Calculated properties

α-Al₂O₃, Ga on the Al site (Ga_Al), μ_tot(q = -1) = 1 μB, μ_tot(q = -2) = 0 μB by DD-r²SCAN (remark: one charge is never the lowest (negative U); such values missed their lab check) -> FWHM at 0 K of the luminescence from hole capture by a centre of charge -2 0.72 eV
amorphous InGaZnO_x (In/Ga/Zn molar ratio 4/2/3), O atom (bonded to 2 In, 1 Ga and 1 Zn at 1.92 to 2.30 Å), no defects, quench #2 by HSE06 on r²SCAN geometries (remark: such values missed their lab check; a learned potential made the glass) -> ¹⁷O quadrupole coupling constant (C_Q) -2.79 MHz